{"compound": "tetragonal (P42/nmc) ZrO2 with Gd on 12.5% of the cation sites and Nb on 12.5% of the cation sites", "system": "stress-free, one quasi-random Zr24Gd4Nb4O64 cell", "method": "GGA-PBEsol", "remark": "not checked against measurements", "mean optical permittivity": 5.58}
{"compound": "P42/nmc tetragonal Hf₀.₅Zr₀.₅O₂, Y on 12.5% of cation sites, compensating O vacancies on 3.12% of O sites", "system": "on a (001) polar-phase template at -2% epitaxial strain, in its own energetically favored orientation, one Hf₁₄Zr₁₄Y₄O₆₂ quasirandom configuration", "method": "r2SCAN+rVV10", "remark": "not checked against measurements", "mean optical permittivity": 4.79}
{"compound": "P42/nmc tetragonal Hf₀.₅Zr₀.₅O₂ containing 3.12% carbon on the metal sites", "system": "fully relaxed, single Zr₁₆Hf₁₅CO₆₄ SQS", "method": "LDA", "remark": "not checked against measurements", "mean optical permittivity": 5.31}
{"compound": "P42/nmc tetragonal HfO₂, Al on 12.5% of cation sites, compensating O vacancies on 3.12% of O sites", "system": "on a (001) polar-phase template at +2% epitaxial strain, in its own energetically favored orientation, one Hf₂₈Al₄O₆₂ quasirandom configuration", "method": "r2SCAN+rVV10", "remark": "not checked against measurements; the tetragonal cell is distorted, and is tetragonal only on average", "mean optical permittivity": 4.43}
{"compound": "P42/nmc tetragonal ZrO₂, Sc on 18.8% of cation sites, compensating O vacancies on 4.69% of O sites", "system": "fully relaxed, single Zr₂₆Sc₆O₆₁ SQS", "method": "r²SCAN", "remark": "not checked against measurements", "mean optical permittivity": 4.96}
{"compound": "tetragonal (P42/nmc) Hf0.5Zr0.5O2 with Fe on 18.8% of the cation sites and compensating vacancies on 4.69% of the O sites", "system": "stress-free, one quasi-random Hf13Zr13Fe6O61 cell", "method": "r2SCAN+rVV10", "remark": "not checked against measurements; the tetragonal cell is distorted, and is tetragonal only on average", "mean optical permittivity": 5.12}
{"compound": "Ga-doped polar orthorhombic ZrO₂ (Pca2₁) with Ga on 6.25% of cation sites and charge-compensating vacancies on 1.56% of O sites", "system": "fully relaxed, single Zr₃₀Ga₂O₆₃ SQS", "method": "r²SCAN", "remark": "not checked against measurements", "mean optical permittivity": 4.96}
{"compound": "P42/nmc tetragonal Hf₀.₅Zr₀.₅O₂, Gd on 6.25% of cation sites, compensating O vacancies on 1.56% of O sites", "system": "on a (001) polar-phase template at -3% epitaxial strain, in its own energetically favored orientation, one Hf₁₅Zr₁₅Gd₂O₆₃ quasirandom configuration", "method": "LDA", "remark": "not checked against measurements", "mean optical permittivity": 5.36}